Simulation summary

Compound  Case  Theory  Remark  Result
clean (-111)-oriented monoclinic ZrO2 surface  surface Zr atom (bonded to 6 O, and to N of the adsorbate; 1.3 Å below the adsorbate-free surface's top heavy atom) beside intact adsorbed pyridine, coverage 0.75 × 10¹⁴ cm⁻²  PBEsol ΔSCF on r²SCAN+rVV10 geometries  its lab check passed, but had no case like this; less sure for a transition metal in a compound  ΔBE(Zr 3d5/2) vs. the substrate peak -0.03 eV
α-cristobalite SiO2(101) slab with single (Q3) silanols at a coverage of 4.9 nm⁻²  Zr atom (in Cl2H2NZr; bonded to N and 2 Cl, and to 2 O of the surface) of the adsorbed product of the step O-ZrCl3* + NH3 → O-ZrCl2(NH2)* + HCl (earlier: ZrCl4 binds at O-H and loses Cl as HCl), coverage 0.61 × 10¹⁴ cm⁻²  r²SCAN ΔSCF on r²SCAN+rVV10 geometries  not checked against measurements; the product may have lower forms; less sure for a transition metal in a compound  ΔE_B(Zr 3d5/2) relative to Zr bound to 4 Cl in ZrCl4(g) -1.15 eV; ΔBE_initial(Zr 3d5/2) vs. Zr bonded to 4 Cl in ZrCl4(g) -0.67 eV; final-state relaxation contribution to the Zr 3d5/2 chemical shift from zirconium bonded to 4 chlorine atoms in the free ZrCl4 molecule -0.48 eV